{"formula": "trigonal CsKRb2Te2", "sg": "P-3m1, trigonal", "xc": "DD-RSH-CAM", "computed VBM–CBM gap [eV]": 2.99}
{"formula": "tetragonal Hf3ZrGe4Sb4", "sg": "I4mm, tetragonal", "case": "under 3 GPa", "xc": "GGA-PBEsol", "density of electronic states g(E) within roughly 0.4 eV on either side of the Fermi level [states/eV per atom]": 0.329}